Calculated properties

r²SCAN+rVV10 gives Cs3VO4 (caesium orthovanadate) (Imm2) a formation enthalpy of -2.38 eV per atom.

DFT-r2SCAN gives NaSr2Rh intermetallic (R-3m) a formation enthalpy of -0.05 eV per atom.